Calculated properties

Formula; System; Functional; Remark; Result
surface step CH2CH(CH2)O* + O* → CH2CH(CH)O* + OH* on the (321) face of molybdenum; -; r2SCAN+rVV10//rev-vdW-DF2; the same calculation in rev-vdW-DF2 missed its lab check; activation barrier with respect to the separately adsorbed reactants 1.91 eV
gas-phase electron-impact dissociative ionization Cu(allyl) + e⁻ → allyl⁺ + Cu + 2e⁻; -; CCSD(T)//ωB97X-D3(BJ); not checked against measurements; E_th (thermochemical, 0 K) 10.04 eV
reaction H2* + Cl* → HCl* + H* on Si-terminated ZrSi2(021) (axes c < a < b); -; RPBE//rev-vdW-DF2; -; activation barrier with respect to the separately adsorbed reactants 1.27 eV
α-cristobalite SiO2(101) slab bearing 4.9 NH2 per square nanometer of surface; band of the free N-H stretch of weakly hydrogen-bonded NH2 bonded to Hf and Si (one mode per cell) at the reacting site after the step N-H* + Hf(NEtMe)4 → N-Hf(NEtMe)3* + HNEtMe, 1.6 nm² supercell; r2SCAN+rVV10; "such values missed their lab check in r2SCAN+rVV10; one of several forms of this termination; the product may have lower forms; rough for a hydrogen-bonded group"; anharmonic wavenumber ν̃_anh (Morse approximation) 3286 1/cm
dissociation of gaseous MoClBr4⁺ into MoClBr3 and Br⁺; -; ωB97M-V//ωB97X-D3(BJ); "not checked against measurements; unsure, as CCSD(T) disagrees; a ground state's spin is unsure"; energy of dissociation at 0 K 3.52 eV
bare a-InGaZnO4 surface; "surface Ga atom (bonded to 4 O, and to Cl of the adsorbate; 2.1 Å below the adsorbate-free surface's top heavy atom) beside intact adsorbed ZrCl4, adsorbed at a surface density of 0.86 × 10¹⁴ per cm²"; PBEsol ΔSCF on r2SCAN+rVV10 geometries; "its lab check passed, but had no case like this; one small patch, and a learned potential made the glass"; binding energy offset of the gallium 2p3/2 photoemission peak from the substrate's own peak 0.53 eV
a layer of atomic F on the Al-terminated θ-CuAl2(001) surface; 5.5 F atoms/nm²; rev-vdW-DF2; this method missed its lab check on pure metals; mean adsorption energy per F atom (F taken from gaseous HF minus ½ H2, negative if exothermic) -1.79 eV
gas-phase electron-impact dissociative ionization SiHCl2I + e⁻ → H⁺ + SiCl2I + 2e⁻; -; B2GP-PLYP-D3(BJ)//ωB97X-D3(BJ); not checked against measurements; E_th (thermochemical, 0 K) 17.23 eV
atomic O adsorbed on fluorinated monoclinic HfO2(-111), with 18.3 F per nm²; coverage 0.76 per nm²; RPA+rSE@PBEsol//r2SCAN+rVV10; "not checked against measurements; the surface is metastable, as it has a lower form; a bond of the surface opens"; adsorption energy, defined as E(adsorbate/surface) − E(surface) − E(free adsorbate) -1.61 eV
AlMe3 adsorbed on chlorinated rutile TiO2(110), with 2.6 terminal Cl and 2.6 bridging Cl per nm²; intact molecule, surface coverage 0.87 nm^-2; r2SCAN+rVV10; at best metastable, as a reacted form is lower in r2SCAN+rVV10; "length of the shortest adsorbate-to-surface Al-Cl bond 2.28 Å; length of the shortest adsorbate-to-surface C-Ti bond 2.16 Å; largest change in aluminum-carbon bond length on adsorption 0.346 Å"
CH3NC(CH3)NCH2/Rh(111) adsorption system; -; RPBE//rev-vdW-DF2; the same calculation in rev-vdW-DF2 missed its lab check; "energy of adsorption (negative = exothermic) -1.38 eV; energy of formation from CH4(g), NH3(g) and H2(g) 5.41 eV"
CHCCH* → CHC* + CH* on Cu(111); -; optB88-vdW//rev-vdW-DF2; not checked against measurements; reaction energy relative to isolated adsorbed species, without coadsorbate interactions 1.11 eV
H2S at the OH-terminated 4H-SiC(0001) surface, one OH per topmost Si; intact molecule, surface coverage 1.02 nm^-2; RPA@PBEsol//r2SCAN+rVV10; "not checked against measurements; an idealized termination"; adsorption energy, defined as E(adsorbate/surface) − E(surface) − E(free adsorbate) -0.14 eV
gaseous ZrCl(OH)2⁻; singlet, anion of: chlorodihydroxozirconium; ωB97X-D3(BJ); -; "Hirshfeld charge on Zr 0.03 e; Hirshfeld charge on Cl -0.37 e; Hirshfeld charge per hydroxo ligand -0.33 e"
H–N bond cleavage in adsorbed NH, leaving H* and N*, on CoSi(100) with mixed Co/Si termination; -; harmonic transition-state theory on rev-vdW-DF2; this method missed its lab check on barriers; "log10 of the forward rate constant in s⁻¹ at 200 °C -0.2; log10 of the forward rate constant in s⁻¹ at 300 °C 2.2; log10 of the forward rate constant in s⁻¹ at 400 °C 3.9; log10 of the reverse rate constant in s⁻¹ at 300 °C, per site at unit coverages 6.9"
Si; substitutional Nb, μ_tot(q = +1) = 0 μB, μ_tot(q = 0) = 1 μB; DD-r2SCAN; "one vibration describes it poorly; such barriers missed their lab check, and real ones can be far lower"; "classical barrier to hole trapping by the defect in charge state 0, from configuration-coordinate curves 1.15 eV; non-radiative hole-capture barrier by Marcus theory, starting from charge state 0 0.00 eV"
reaction Ti(CH3)2Cp2* → Ti(cyclo[CCHCHCHCH])(CH3)2(Cp)* + H* on Al-terminated Al3Ti(110); -; RPBE//rev-vdW-DF2; it probably has a faster way to split; apparent activation barrier, referenced to the gas-phase reactant 1.81 eV
ZrO2:Al (6.25 cat%) in the monoclinic P21/c phase with compensating V_O on 1.56% of sites; no applied stress, one SQS realization with cell contents Zr30Al2O63; hybrid DFT (HSE06); not checked against measurements; calculated band gap (counting any defect levels) 5.32 eV
aqueous-phase [Ni(HSO4)(H2O)5]+; "octahedral, triplet, ligand bound by 1 sulfuryl O, protonated at sulfuryl O; ligand, in any protonation state: sulfate"; B3LYP-D4/C-PCM with no outer waters; -; "distance from the most positive H to its bonded O atom 0.973 Å; zero-point vibrational energy 404.3 kJ mol⁻¹; number of atoms coordinated to Ni 6"
the gas-phase reaction Mg(OMe)2 → MgH(OMe) + HCHO; -; transition-state theory on ωB97M(2)//PBE0-D3(BJ); "not checked against measurements; the saddle lies below the separated products"; "log10 of the high-pressure-limit rate constant in s⁻¹ at 200 °C -3.7; log10 of the high-pressure-limit rate constant in s⁻¹ at 300 °C -0.4; log10 of the high-pressure-limit rate constant in s⁻¹ at 400 °C 1.8"
polar orthorhombic (Pca21) Hf0.5Zr0.5O2 with Er on 6.25% of the cation sites and compensating vacancies on 1.56% of the O sites; (001) film, in-plane biaxial strain -2%, a single quasi-random Hf15Zr15Er2O63 configuration; r2SCAN+rVV10; -; "effective number of nearest neighbors of Er 6.4; average length of bonds to Er 2.231 Å; effective number of nearest neighbors of Hf 6.7; average length of bonds to Hf 2.115 Å; effective number of nearest neighbors of Zr 6.7; average length of bonds to Zr 2.127 Å"
Si monovacancy on C40 TaSi2(10-10) with Si termination; surface atoms repositioned to the most stable arrangement identified in the cell of the ideal termination; RPBE + transition-state theory with r2SCAN vibrations; "the same calculation in r2SCAN missed its lab check on pure metals' adatoms; a lower form of the defect may exist; this form of the face wouldn't be stable in equilibrium"; "log₁₀(D_⊥ / cm² s⁻¹) of the defect at 300 °C, perpendicular to [010] -18.1; log10 of the mass-transfer surface diffusivity δ_s·D_s in cm^3/s across [010] at 100 °C, stoichiometric composition -39.3; log10 of the mass-transfer surface diffusivity δ_s·D_s in cm^3/s across [010] at 300 °C, stoichiometric composition -28.6; log10 of the mass-transfer surface diffusivity δ_s·D_s in cm^3/s across [010] at 400 °C, stoichiometric composition -25.6"
I substituting for one Ir atom in the outermost plane of stepped Ir(211); relaxed I position: off-site; r2SCAN+rVV10 on rescaled rev-vdW-DF2 geometries; "the same calculation in rev-vdW-DF2 missed its lab check on pure metals; metastable, as the impurity lies lower away from the site"; "formation energy of substitutional I on the Ir site relative to HI(g) − 1/2 H2(g) and Ir(s) -1.94 eV; E_segr from a like site at 4.6 Å depth to this site (negative if exothermic) -6.87 eV"
O-O bond scission in adsorbed O2 to give 2 O* on Ru(10-15); -; r2SCAN+rVV10//rev-vdW-DF2; not checked against measurements; reaction energy relative to isolated adsorbed species, without coadsorbate interactions -3.83 eV